Simulation summary

- interstitial H in amorphous In-Zn oxide (In:Zn = 5:1): HSE06 (relaxed in HSE06) + transition-state theory with r2SCAN prefactors (remark: a learned potential made the glass; the activation energy is too high, to judge by measurements; some of HISS's saddles weren't converged) standard deviation over samples of Ea for defect diffusion, charge state +1, T from 100 to 400 °C 0.12 eV
- H at an interstitial site in amorphous In-Ga-Zn oxide (In:Ga:Zn = 2:2:1 at. ratio): HISS + transition-state theory with r2SCAN prefactors (remark: a learned potential made the glass; the activation energy is too high, to judge by measurements) standard deviation over samples of Ea for defect diffusion, charge state +1, T from 100 to 400 °C 0.22 eV
- H at an interstitial site in amorphous In-Sn-Zn oxide (In:Sn:Zn = 4:1:1 at. ratio): HSE06 + transition-state theory with r2SCAN prefactors (remark: a learned potential made the glass; the activation energy is too high, to judge by measurements on In-Ga-Zn oxides) standard deviation over samples of Ea for defect diffusion, charge state +1, T from 100 to 400 °C 0.10 eV